First-principles data

| compound | symmetry | functional | theoretical band gap [eV] | measured |
|---|---|---|---|---|
| Cs2AgBiCl6 (cesium silver bismuth chloride) | P-3m1 | DD-r2SCANH with spin-orbit coupling | 4.8 | Cs2AgBiCl6 (elpasolite (double perovskite), Fm-3m): band gap 2.77 eV (powder, indirect) |